Task: estimate the PET-OMAD-S (machine-learned potential) result for V6RhGa [Pm-3].
Answer: formation energy per atom -0.28 eV/atom

Q: What does MACE-MPA-0 (machine-learned potential) give for C6H10Cl4N4Sn [P-1] (remark: doubtful: it includes the strain energy of another functional's geometry)?
A: The formation energy per atom is -0.27 eV/atom.

Task: estimate the HSE06+D3(BJ) result for Sn3Pt2Se10 [P-3m1] (remark: doubtful: it includes the strain energy of another functional's geometry).
Answer: formation energy per atom -0.44 eV/atom

Task: estimate the GAM result for CO2 [Fm-3m] (remark: doubtful: it includes the strain energy of another functional's geometry).
Answer: formation energy per atom 2.67 eV/atom

Task: estimate the HSE result for AlRu7 [I4/mmm].
Answer: formation energy per atom 0.01 eV/atom

Task: estimate the HSE result for Bi2InS4 [Pbam] (remark: doubtful: it includes the strain energy of another functional's geometry).
Answer: formation energy per atom -0.29 eV/atom

Task: estimate the LDA result for Ni4Pt2Mn [C2/m] (remark: doubtful: it includes the strain energy of another functional's geometry).
Answer: formation energy per atom 0.00 eV/atom

Task: estimate the r²SCAN result for Zr6Sn3N2 [C2/m].
Answer: formation energy per atom -0.93 eV/atom

Task: estimate the RPA@r2SCAN result for KYO2 [P63/mmc].
Answer: formation energy per atom -3.06 eV/atom

Q: What does SevenNet-0 (machine-learned potential) give for AlBN2 [C2/m] (remark: doubtful: it includes the strain energy of another functional's geometry)?
A: The formation energy per atom is -0.89 eV/atom.

Task: estimate the LDA result for SrB2PbO6 [R-3] (remark: doubtful: it includes the strain energy of another functional's geometry).
Answer: formation energy per atom -2.46 eV/atom

Q: What does r²SCAN give for Co4FeTi [F-43m] (remark: doubtful)?
A: The formation energy per atom is -0.16 eV/atom.

Q: What does MACE-MPA-0 (machine-learned potential) give for Cd2HgS2Se [I4mm]?
A: The formation energy per atom is -0.32 eV/atom.

Task: estimate the r2SCAN+SOC result for Bi2SbTe4 [Imma] (remark: doubtful: it includes the strain energy of another functional's geometry).
Answer: formation energy per atom -0.10 eV/atom

Task: estimate the r²SCAN result for SnTiBa2O6 [Fm-3m].
Answer: formation energy per atom -2.98 eV/atom

Task: estimate the rev-vdW-DF2 result for PdNa2Br6 [R-3].
Answer: formation energy per atom -1.07 eV/atom